formula	case	method	remark	Bader charge on the reacting Si atom in the transition state [e]	Bader charge on the reacting Cl atom in the transition state [e]
α-cristobalite SiO2(101) with 4.9 single silanols per nm²	reaction O-Si(SiCl3)Cl2* + glycol → O-Si(SiCl3)Cl(OCH2CH2OH)* + HCl (co-reactant's ligand exchange; following O-H* + Si2Cl6 → O-Si(SiCl3)Cl2* + HCl; the grafted Si is bonded to one O of the surface; SiCl3 = trichlorosilyl), 1.63 nm² cell	r2SCAN+rVV10	charges from the smooth valence density	2.43	-0.73